DFT results

According to r²SCAN, the (100) face of CsCl-type LaZn [Pm-3m] (La-terminated, with Zn beneath) has a work function φ of 2.84 eV.
According to HSE06, calcium interstitial migration in zinc-blende ZnSe [F-43m] (+2 charge state) has a migration barrier for 3D diffusion of 1.08 eV.
At the r2SCAN with HSE06 band edges level, a carbon-on-silicon antisite (C_{Si}) in SiC (silicon carbide) [P3m1] (site 1b at 1/3 2/3 0.6, in the growth that favours it most) shows an E_f(q = +1, E_F = E_VBM) of 3.55 eV and an E_f(q = 0, E_F = E_VBM) of 3.28 eV.
At the HSE06 level, Ta on Zr's site next to interstitial H in monoclinic ZrO2 [P21/c] shows a complex binding energy (Fermi level at the host's own trapped hole's level, isolated defects minus complex) of -0.11 eV, a complex binding energy (Fermi level in the middle of the gap, isolated defects minus complex) of -0.11 eV, a complex binding energy (Fermi level at the conduction band minimum, isolated defects minus complex) of 0.13 eV and a complex binding energy (neutral defects, isolated defects minus complex) of 2.04 eV.
According to HSE06, the (110) face of α-beryllium nitride (Be₆N₄-terminated, with Be₂N beneath, from the bulk band edges) has an ionization potential (IP) of 5.86 eV.
According to r2SCAN+rVV10, a neutral sulfur vacancy (V_{S}) in Si₂SeS₃ [Cm] (site 2a at 0.12 0 0.91, S-rich) has a formation enthalpy of 2.45 eV.
According to r2SCAN+rVV10, the (10-2) face of C₁₄H₂₀CuN₄O₁₂Zn [P-1] (terminated by half a plane of H₄O₂, with HO beneath, from the bulk band edges) has a conduction band minimum below the vacuum level of 3.77 eV.
According to r²SCAN, the (10-1) face of Ba₂Yb(BO₃)₂Cl [P2₁/m] (terminated by Ba (out of BaO), with O, O (out of BaO) and B beneath) has a surface energy σ of 0.70 J m⁻².
At the r2SCAN+rVV10 with HSE06 band edges level, niobium incorporated on the molybdenum sublattice (Nb_{Mo}) in Cu₂MoSe₄ [P-42m] (in the growth that favours it most) shows a formation energy with the Fermi level at midgap of 0.54 eV.
According to HSE06, Si on Al's site in GaAlP2 [R3m] has a transition level ε(1+/0) measured from the VBM of 2.21 eV and a donor ionization energy (1+/0) of 0.05 eV.
According to r2SCAN+rVV10, the (110) face of Ba₂Al₂S₅ [C2/c] (S-terminated, with Ba beneath) has an occupied surface-state energy relative to the VBM of 0.86 eV, a surface LUMO depth below the bulk conduction band minimum of 0.28 eV and a tensile surface stress τ averaged over in-plane directions of 0.3 N/m.
At the r2SCAN+rVV10 level, Sn₂SbTe [R3m] shows an enthalpy of formation of -0.07 eV/atom.